Computed values

Calculations on a sheet of HfTiS6 with HSE06 (remark: doubtful) yield a CBM depth below vacuum of 4.8 eV.
Calculations on a two-dimensional structure of HfSn3S8 with r²SCAN yield a CBM depth below vacuum of 5.8 eV.
With r²SCAN, we obtain for a sheet of ReNbS2Te2 (remark: doubtful) a CBM depth below vacuum of 3.5 eV.
With LAK, we obtain for a two-dimensional structure of CdZnF4 (+3.6% uniaxial strain along the shortest lattice vector, other dimensions fixed) a CBM depth below vacuum of 4.5 eV.
With HSE06@PBE, we obtain for a sheet of Ge2SeTe a CBM depth below vacuum of 3.4 eV.
With PBEsol, we obtain for a sheet of PtSSe (remark: doubtful) a CBM depth below vacuum of 4.8 eV.
With SCAN, we obtain for a two-dimensional structure of Hf2SnS3Se3 (remark: doubtful) a CBM depth below vacuum of 5.5 eV.
With optB88-vdW, we obtain for a two-dimensional structure of InOCl a CBM depth below vacuum of 5.5 eV.
Calculations on a sheet of Bi6SSe4Te4 with PBEsol0 (remark: doubtful) yield a CBM depth below vacuum of 4.6 eV.
Calculations on a sheet of Sb4S3SeTe2 (+2.4% uniaxial strain in its plane, at right angles to a shortest lattice vector, other dimensions held) with PBEsol (remark: doubtful) yield a CBM depth below vacuum of 4.7 eV.
With WC, we obtain for a two-dimensional structure of GeSe a CBM depth below vacuum of 3.5 eV.
Calculations on a two-dimensional structure of GeO with r²SCAN yield a CBM depth below vacuum of 2.9 eV.
Calculations on a two-dimensional structure of MoS2 with r²SCAN yield a CBM depth below vacuum of 4.4 eV.
Calculations on a two-dimensional structure of SnSb2Te4 (uniaxially strained in-plane by +6%, normal to a shortest lattice vector) with PBE0@PBE yield a CBM depth below vacuum of 4.4 eV.
With PBEsol, we obtain for a two-dimensional structure of AlBAs2 a CBM depth below vacuum of 3.7 eV.
Calculations on a two-dimensional structure of PbO (uniaxially strained in-plane by +3%, normal to a shortest lattice vector) with HSE06@PBE yield a CBM depth below vacuum of 1.8 eV.
With r²SCAN, we obtain for a two-dimensional structure of Hf4ZrSe10 (+4.8% equibiaxial in-plane strain) a CBM depth below vacuum of 4.9 eV.
With BLYP, we obtain for a two-dimensional structure of Sc2Se2Te (+1.5% equibiaxial in-plane strain) (remark: doubtful) a CBM depth below vacuum of 4.6 eV.
With HSE06@PBE, we obtain for a two-dimensional structure of SnBiSbTe4 (+1.5% equibiaxial in-plane strain) (remark: doubtful) a CBM depth below vacuum of 4.4 eV.
Calculations on a sheet of TiSSe (on the lattice of MoSSe) with PBE (remark: doubtful) yield a CBM depth below vacuum of 5.7 eV.
With r²SCAN+SOC, we obtain for a two-dimensional structure of WS2 a CBM depth below vacuum of 4.0 eV.
With r²SCAN, we obtain for a two-dimensional structure of VMoO5 (uniaxially strained in-plane by +2%, normal to a shortest lattice vector) a CBM depth below vacuum of 5.5 eV.
Calculations on a two-dimensional structure of BSb with HSE06@PBE yield a CBM depth below vacuum of 4.0 eV.
Calculations on a two-dimensional structure of SnZnSSe with HSEsol (remark: doubtful) yield a CBM depth below vacuum of 4.6 eV.